Formula; Space group; Case; Functional; Remark; Result
trigonal HfSe7Te3Zr4; P3m1; -; HSEsol+SOC; doubtful: the average over energy may be far from the value at the Fermi level itself, and can even change the other way; DOS within ~0.4 eV of EF 0.169 states/eV per atom
tetragonal CaNi4Ge6 (calcium nickel germanide); I-42m; -; r2SCAN+SOC; -; DOS within ~0.4 eV of EF 0.418 states/eV per atom
monoclinic Rb2CaSn2Se4 (rubidium calcium tin selenide); C2/m; (100) surface plane, 7.7 Å thick film; HSE12s; -; calculated lowest direct band-gap energy E_dir 2.049 eV
Zr3Se; -; (110) film, about 8 Å thick, with Hf for the outermost Zr; GGA-PBEsol; -; workfunction 3.49 eV
cubic RbK2P (rubidium potassium phosphide); Fm-3m; Bi_P, 1 in every 8 substituted; rMS-RPBEl; -; ΔE_sub -0.57 eV
hP12-B2W; P6_3/mmc; Se_B (site 3 of 3), 1 in every 32 substituted; GGA-PBEsol; -; ΔE_sub 4.49 eV
MoS2Te2W; -; S_Te (q = 0) (next to 2 Mo and 1 W) in a sheet, pure-element reservoirs, 36-atom supercell; GGA-PBEsol; -; defect formation enthalpy ΔHf -1.44 eV
tetragonal YPt2Cu intermetallic; P4/mmm; Fe_Pt, 1 in every 16 substituted; r2SCAN meta-GGA; -; "a 4.111 Å; cell length c 3.945 Å; avg. dopant–NN distance (12 neighbors) 2.853 Å; atomic volume change ΔΩ/Ω0 -0.123 %"
monoclinic Pt3Se7TeTi; Cm; free-standing 2D crystal, 2-layer stack; optB88-vdW; -; cleavage energy 0.41 J m⁻²
Pb5S4Te; Immm; (100) surface, 8.5 Å film; r2SCAN meta-GGA; -; surface energy 0.27 J m⁻²
rhombohedral ordered Hg0.2Zn0.8Te; R3m; -; PET-OMAD-S (machine-learned potential); without LO-TO splitting; highest phonon wavenumber at q = 0 (without LO–TO splitting) 196 cm-1
hexagonal Sc6RuGe2 (scandium ruthenium germanide); P-62m; (10-10) surface plane, 12.5 Å thick film; GGA-PBEsol; -; workfunction 3.09 eV
Cs3RbTe2Cl8Br4; P-4m2; -; HSE06 hybrid DFT; -; mixing energy relative to Cs2TeCl4Br2 and Rb2TeCl4Br2 in the I4/mmm structure 0.719 meV/atom
La2Pt4GaAl3; P-4m2; neutral Al vacancy (5-fold site), 40-atom cell, from the pure elements; PET-MAD-S 1.6 (machine-learned potential); -; defect formation enthalpy ΔHf 2.30 eV
CdSb2; I4122; -; optB88-vdW; doubtful: the k-points may have missed a band edge, or a crossing of bands; calculated energy separation between the highest filled and lowest empty states 0.166 eV
trigonal VMo2O8 (vanadium molybdenum oxide); P-3m1; -; r2SCAN+rVV10; -; "DOS within ~0.4 eV of EF 0.207 states/eV per atom; spin polarisation near the Fermi level 99.20 %; highest spin moment of any atom 0.906 μB"
monoclinic ScInS3 (scandium indium sulfide); Cc; P_S (next to 2 In and 1 Sc), 1 in every 18 substituted; DFT-LDA; -; "calculated maximum gap around the Fermi energy 0.856 eV; calculated energy separation between the highest filled and lowest empty states 0.027 eV"
orthorhombic AlAs2In3Sb2; Amm2; Ge_In (site 2 of 2), 1 in every 12 substituted; r2SCAN meta-GGA; -; "a 4.377 Å; b lattice parameter 8.862 Å; cell length c 12.41 Å; avg. dopant–NN distance (4 neighbors) 2.628 Å; atomic volume change ΔΩ/Ω0 -0.479 %"
tetragonal SrAuZn2Sn intermetallic; I4mm; -; HSE06 hybrid DFT; -; calculated electronic band gap 0.00 eV
hexagonal ScTiSnN (scandium titanium tin nitride); P6_3mc; (11-20) surface plane, 7.9 Å thick film; DFT-LDA; -; workfunction 3.26 eV
MAX-phase CGaMo2; -; (10-10) surface plane, 10.5 Å thick film; r2SCAN meta-GGA; -; workfunction 4.07 eV
tetragonal NbW5Mo4 intermetallic; P4/mmm; (110) surface plane, 4.5 Å thick film; HSE06 hybrid DFT; -; calculated electronic band gap 0.00 eV
scheelite F4LiY; -; (001) surface plane, 5.3 Å thick film; HSE06 hybrid DFT; -; surface energy 0.66 J m⁻²
tetragonal RhAu4 intermetallic; I4/m; (100) surface plane, 9.5 Å thick film; HSE06 hybrid DFT; -; calculated electronic band gap 0.00 eV